tetragonal NiFe2W (P4/mmm)
functional: LDA
remark: doubtful
elastic stiffness coefficient c44: 230.8 GPa
Poisson's ratio (Voigt–Reuss–Hill average): 0.275
longitudinal sound velocity v_l (polycrystalline): 6.450 km/s
transverse sound velocity v_t of the polycrystalline aggregate: 3.595 km/s
Θ_D (elastic): 535.3 K

Pb4P5N3 (R3)
functional: r2SCAN
V/N: 22 A^3/atom

orthorhombic CuPdPtSc (Pmmm)
functional: PBEsol+SOC
density of electronic states g(E) within roughly 0.2 eV on either side of the Fermi level: 0.193 states/eV per atom

Rb2TlLuCl6 (P4/mmm)
functional: PBEsol
harmonic average of the effective mass of holes over crystal directions: 0.224 m_e

Ni2InBi (P4mm)
functional: PBEsol
calculated bandgap energy: 0.0 eV

trigonal NiRh2 (P-3m1)
functional: LDA
remark: doubtful: it includes the strain energy of another functional's geometry
E_form: 0.1 eV atom⁻¹

orthorhombic AlFe2Sc2 (Immm)
functional: HSE06
calculated bandgap energy: 0.0 eV

Pt2Au (Fd-3m), on the lattice of Pt2Cu
functional: r2SCAN+SOC
density of electronic states g(E) within roughly 0.2 eV on either side of the Fermi level: 0.528 states/eV per atom